Computed values

compound; space group; case; theory; remark; result
o-hafnia; No. 29; magnesium incorporated on the hafnium sublattice adjacent to a hydrogen interstitial defect (Mg_Hf–H_i), ground-state configuration in each charge state; hybrid DFT (HSE06); not checked against measurements; "relaxation volume at charge -1, Fermi level at the top of the valence band 2.1 Å3; Ω_rel for q = -1 with EF at the conduction-band minimum 0.7 Å3; dΔE_f/dε for (001) in-plane biaxial strain (positive in tension), q = -1, εF = 0 at the VBM -12 meV/%; formation energy change per unit tensile strain under [100] uniaxial stress, q = -1, EF at the valence band maximum 12 meV/%"
the gas-phase dissociative electron attachment e⁻ + CrO2Br → CrOBr⁻ + O; -; -; PBE0-D3(BJ)//ωB97X-D3(BJ); not checked against measurements; 0 K thermochemical limit for the reaction 2.21 eV
Ti(HCl)(NH)Cl* dissociation into Ti(NH)Cl* and HCl* on the N/Ti-terminated TiN(100) surface; -; -; rev-vdW-DF2; "this method missed its lab check; freeing the products takes more than this barrier; a reactant or product has no intact minimum"; activation energy (Ea) relative to the adsorbed reactant state 0.04 eV
dissociative (e,2e) reaction of gas-phase POBr2 leading to neutral POBr and the Br⁺ ion; -; -; ωB97M-V//ωB97X-D3(BJ); not checked against measurements; 0 K thermochemical limit for the reaction 12.65 eV
CCCHCHCCHO* → CCCHCHCCO* + H* on Mo(111); -; -; harmonic transition-state theory on r2SCAN+rVV10//rev-vdW-DF2; the same calculation in rev-vdW-DF2 missed its lab check on barriers; "lg(k_fwd/s⁻¹) at 200 °C 11.1; lg(k_fwd/s⁻¹) at 300 °C 11.5; lg(k_fwd/s⁻¹) at 400 °C 11.8; lg(k_rev/s⁻¹) at 300 °C, site-normalised, unit coverages 4.3"
gaseous SiCl4(SMe2); -; -; PBE0-D3(BJ); -; "electric dipole moment 1.57 D; HOMO level -6.35 eV; calculated energy difference between the LUMO and the HOMO 5.54 eV; ZPVE 219.8 kJ mol⁻¹; S⦵(298 K) 491 J/(mol K); calculated harmonic wavenumber of the strongest IR absorption band 604 cm-1"
gas-phase EI fragmentation ClO3F + e⁻ → [ClO3]⁺ + F + 2e⁻; -; -; PBE0-D3(BJ)//ωB97X-D3(BJ); not checked against measurements; 0 K thermochemical limit for the reaction 13.75 eV
alpha-quartz silica; -; fluorine incorporated on the oxygen sublattice adjacent to an oxygen vacancy (F_O–V_O), charge 0, spin 1/2, about C1 symmetry, nucleus: Si with 3 O at 1.62 to 1.63 Å and 1 Si at 2.40 Å, 2.4 Å from the atom with the most spin; hybrid DFT (HSE06); the isotropic part lacks core polarization; "eigenvalue of A(²⁹Si) closest to zero -234 MHz; ²⁹Si hyperfine parameter A2 (principal values ordered by magnitude) -236 MHz; ²⁹Si A-tensor eigenvalue of greatest magnitude -271 MHz"
a-InGaZnO (In:Ga:Zn = 3:1:1); -; In atom (bonded to 6 O at 2.12 to 2.35 Å), sample 2, generated by quenching, no defect introduced; HSE06 on r2SCAN geometries; "such values missed their lab check, which had only other elements; a learned potential made the glass"; ¹¹⁵In C_Q 174 MHz
a-Ga-Zn-O (cation ratio Ga:Zn = 1:1); -; "O atom (bonded to 3 Ga; 3.68 Å from the defect) at an O vacancy holding two H (charge +2; as one H on metal and a hydroxyl; the missing O was bonded to 2 Ga and 2 Zn; nearest metals Ga at 1.8 Å, Zn at 2.6 Å, Zn at 2.9 Å, Ga at 3.0 Å and Zn at 3.1 Å)"; HSE06 on r2SCAN geometries; "such values missed their lab check; a learned potential made the glass"; ¹⁷O quadrupolar coupling constant C_Q 5.78 MHz
Si(111) with one H on each top Si atom; -; etch step (*Si)SiBr3 → *SiBr + SiBr2(g) (SiBr2 leaving), surface area of 1.15 nm² per cell; RPBE//r2SCAN+rVV10; r2SCAN+rVV10 missed its lab check on desorption; "reaction energy with the separated products as the final state 0.80 eV; product desorption energy -0.13 eV"
Nb on free-standing graphene with an O_4 divacancy (O substituting rim carbons); -; -; RPBE on r2SCAN+rVV10 geometries; "not checked against measurements; a trap on the path costs more to leave; leaving the opening costs more"; Eb for penetration through the sheet, from the landing site 0.24 eV